Simulation summary

Calculations on V3TiC4 (space group Cmmm, No. 65) with LDA (VWN) yield a density of states within about 0.2 eV of the Fermi level of 0.504 states/eV per atom.